{"formula": "Sn₃ZnO₄", "case": "two-dimensional crystal, +1.5% equibiaxial in-plane strain", "xc": "HSE06@PBE", "remark": "doubtful", "electron affinity [eV]": 2.50}
{"formula": "SnO", "case": "two-dimensional crystal, +1% equibiaxial in-plane strain", "xc": "HSE06 hybrid DFT", "electron affinity [eV]": 2.76}
{"formula": "MoTe₂", "case": "two-dimensional crystal, +1.2% equibiaxial in-plane strain", "xc": "DFT (PBE)", "electron affinity [eV]": 3.95}
{"formula": "InSb₃Se₆", "case": "two-dimensional crystal", "xc": "PBEsol+D3", "remark": "doubtful", "electron affinity [eV]": 4.73}
{"formula": "BiSbS₃", "case": "two-dimensional crystal, -0.8% equibiaxial in-plane strain", "xc": "HSE06@PBE", "remark": "doubtful", "electron affinity [eV]": 5.04}
{"formula": "Sb₂O₂ClBr", "case": "two-dimensional crystal, uniaxially strained in-plane by +2.4%, normal to a shortest lattice vector", "xc": "DFT (PBEsol)", "electron affinity [eV]": 4.99}
{"formula": "ordered InTe₀.₅Se₀.₅", "case": "two-dimensional crystal, uniaxially strained in-plane by +1%, normal to a shortest lattice vector", "xc": "HSE06 hybrid DFT", "remark": "doubtful", "electron affinity [eV]": 3.90}
{"formula": "WSeTe", "case": "sheet", "xc": "DFT-LDA", "remark": "doubtful", "electron affinity [eV]": 3.44}
{"formula": "Bi₃SbSe₂Te₄", "case": "two-dimensional crystal, +0.75% equibiaxial in-plane strain", "xc": "DFT (PBEsol)", "remark": "doubtful", "electron affinity [eV]": 4.92}
{"formula": "InGaS2", "case": "sheet", "xc": "DFT (PBE)", "electron affinity [eV]": 4.46}
{"formula": "GaS", "case": "two-dimensional crystal, uniaxially strained by +1.6% along a shortest lattice vector, transverse dimensions unchanged", "xc": "PW91", "electron affinity [eV]": 4.25}
{"formula": "ZrSe₂", "case": "two-dimensional crystal", "xc": "HSEsol", "electron affinity [eV]": 5.05}
{"formula": "BiSb₃S₆", "case": "two-dimensional crystal", "xc": "DFT (PBEsol)", "remark": "doubtful: the cells may differ in a second way, such as a distortion that only some of them made, so their differences needn't come from the stated change", "electron affinity [eV]": 3.94}
{"formula": "Hf₂PtSnS₈", "case": "two-dimensional crystal", "xc": "HSE06 hybrid DFT", "electron affinity [eV]": 5.05}
{"formula": "VMoO5", "case": "sheet, +1% uniaxial strain in its plane, at right angles to a shortest lattice vector", "xc": "r2SCAN meta-GGA", "electron affinity [eV]": 5.48}
{"formula": "InGaSSe", "case": "sheet", "xc": "DFT (PBE)", "remark": "doubtful", "electron affinity [eV]": 4.69}
{"formula": "GeSe", "case": "sheet, +1.5% biaxial strain in its plane", "xc": "HSEsol", "electron affinity [eV]": 4.27}
{"formula": "Sc3SbTe6", "case": "sheet", "xc": "HSE06 hybrid DFT", "remark": "doubtful", "electron affinity [eV]": 4.61}
{"formula": "ScTeCl", "case": "two-dimensional crystal, uniaxially strained by +2% along a shortest lattice vector, transverse dimensions unchanged", "xc": "r2SCAN meta-GGA", "electron affinity [eV]": 4.89}
{"formula": "Ge2TeSe", "case": "sheet", "xc": "rSCAN", "remark": "doubtful", "electron affinity [eV]": 3.59}
{"formula": "SnSb₂Te₄", "case": "two-dimensional crystal, -1.5% equibiaxial in-plane strain", "xc": "DFT (PBEsol)", "electron affinity [eV]": 4.05}
{"formula": "GeBi₂Te₄", "case": "two-dimensional crystal, +1% equibiaxial in-plane strain", "xc": "DFT (PBE)", "remark": "doubtful", "electron affinity [eV]": 5.09}
{"formula": "SbBiSeTe₂", "case": "two-dimensional crystal", "xc": "HSE06 hybrid DFT", "remark": "doubtful", "electron affinity [eV]": 4.27}
{"formula": "WSe₂", "case": "two-dimensional crystal, with the lattice vectors of WS₂", "xc": "DFT-LDA", "electron affinity [eV]": 3.78}